Calculated properties

Task: estimate the MS1 result for BaZnCd3 (I4mm, no. 107).
Answer: electronic DOS in a window of about ±0.2 eV centered on the Fermi energy 0.650 states/eV per atom

Task: estimate the PET-OMAD-S (machine-learned potential) result for RbCsPdC2 (P3m1).
Answer: C44 6.40 GPa and polycrystalline Poisson's ratio ν (Hill average) 0.305